First-principles data

V_Si near the SiO2/4H-SiC(1-100) interface, d = 1.0 Å into 4H-SiC (interface 1), bonds to 3 C + 1 O / HSE (remark: one site in one model; the defect moves or rebonds away from this site; includes a wider rearrangement of the stack; this method missed its lab check; includes rebonding) / vertical +2-to-+1 level measured from the valence band maximum of 4H-SiC 1.75 eV / relaxation energy after the vertical transition from charge +2 to +1 0.85 eV / vertical +1-to-+2 level measured from the valence band maximum of 4H-SiC 0.17 eV / relaxation energy after the vertical transition from charge +1 to +2 0.72 eV / offset ΔQ of the potential energy minima in the configuration coordinate diagram, +2/+1 11.6 amu^½ Å
V_Si near the Al2O3/4H-SiC(0001) interface, depth 5.9 Å in 4H-SiC from interface 1, Si-face (0001) 4H-SiC/Al2O3, 4-fold C-coordinated site / HSE (remark: one site in one model; the defect moves or rebonds away from this site; this method missed its lab check) / vertical +2-to-+1 level measured from the valence band maximum of 4H-SiC 1.77 eV / relaxation energy after the vertical transition from charge +2 to +1 0.40 eV / vertical +1-to-+2 level measured from the valence band maximum of 4H-SiC 0.94 eV / relaxation energy after the vertical transition from charge +1 to +2 0.43 eV / offset ΔQ of the potential energy minima in the configuration coordinate diagram, +2/+1 0.8 amu^½ Å